{"formula": "Mg2Th", "sg": "Fd-3m", "case": "K substituting for Th, 1 in 8", "xc": "HSEsol", "D(E) averaged from about 0.4 eV below to about 0.4 eV above EF [states/eV per atom]": 0.778}
{"formula": "(110)-oriented TiCu₂Ga surface", "sg": "Fm3̄m", "case": "6.3 Å thin film", "xc": "HSE03", "D(E) averaged from about 0.2 eV below to about 0.2 eV above EF [states/eV per atom]": 0.554}
{"formula": "ordered In₀.₂₅Ga₀.₇₅P₀.₅As₀.₅", "sg": "P3m1", "case": "neutral arsenic vacancy defect (Vac_As) (next to 4 Ga), 32-atom supercell, referenced to the pure elements", "xc": "r2SCAN", "formation enthalpy [eV]": 3.5}
{"formula": "(001)-oriented Nb₂W surface", "sg": "I4/mmm", "case": "9.7 Å thin film", "xc": "HSE06", "calculated band gap Eg [eV]": 0.0}
{"formula": "Mg₅Zn", "sg": "P6̄m2", "xc": "r²SCAN+D3(BJ)", "D(E) averaged from about 0.2 eV below to about 0.2 eV above EF [states/eV per atom]": 0.353}
{"formula": "Ti₄GaN₂", "sg": "Cmcm", "xc": "r²SCAN+SOC", "D(E) averaged from about 0.4 eV below to about 0.4 eV above EF [states/eV per atom]": 0.446}
{"formula": "BaGa4", "sg": "I4/mmm", "case": "(100) surface, 13.6 Å film", "xc": "MGGAC", "remark": "doubtful", "D(E) averaged from about 0.2 eV below to about 0.2 eV above EF [states/eV per atom]": 0.389}
{"formula": "BaCaZnTe₃", "sg": "Cmcm", "case": "neutral tellurium vacancy defect (Vac_Te) (6-fold site), 36-atom supercell, referenced to the pure elements", "xc": "r2SCAN", "formation enthalpy [eV]": 3.3}